First-principles data

Ag3Cr(NH3)6(CN)6·2H2O [P-1, no. 2] was studied in r2SCAN+rVV10, where its average QTAIM charge of Ag equals 0.47 e, its average QTAIM charge of Cr equals 1.77 e, its average QTAIM charge of C equals 0.81 e, its average QTAIM charge of O equals -1.22 e, its average QTAIM charge of N equals -1.33 e and its average QTAIM charge of H equals 0.47 e.

V3MoB4 [Pmm2] was studied in r2SCAN, where its average QTAIM charge of V equals 1.12 e, its average QTAIM charge of Mo equals 0.60 e and its average QTAIM charge of B equals -0.99 e.

C10H7ClN2O2 [P21] was studied in r2SCAN+rVV10, where its average QTAIM charge of C equals 0.41 e, its average QTAIM charge of H equals 0.15 e, its average QTAIM charge of O equals -1.18 e, its average QTAIM charge of N equals -1.28 e and its average QTAIM charge of Cl equals -0.23 e.

Within r2SCAN, CoMnCr2Se6 [R3, no. 146] is found to have an average QTAIM charge of Co of 0.65 e, an average QTAIM charge of Mn of 1.16 e, an average QTAIM charge of Cr of 1.24 e and an average QTAIM charge of Se of -0.72 e.

Within r2SCAN, YRu2As2 [I4/mmm, no. 139] is found to have an average QTAIM charge of Y of 1.76 e, an average QTAIM charge of Ru of -0.44 e and an average QTAIM charge of As of -0.44 e.

Within r2SCAN, SrScRh2 [P4/mmm] is found to have an average QTAIM charge of Sr of 1.19 e, an average QTAIM charge of Sc of 1.57 e and an average QTAIM charge of Rh of -1.38 e.

SrLa2Co3O9 [C2/c, no. 15] was studied in r2SCAN+U, where its average QTAIM charge of Sr equals 1.63 e, its average QTAIM charge of La equals 2.17 e, its average QTAIM charge of Co equals 1.72 e and its average QTAIM charge of O equals -1.24 e.

Sc4RhInGa2 [R-3m] was studied in r2SCAN, where its average QTAIM charge of Sc equals 1.46 e, its average QTAIM charge of Rh equals -2.06 e, its average QTAIM charge of In equals -1.23 e and its average QTAIM charge of Ga equals -1.27 e.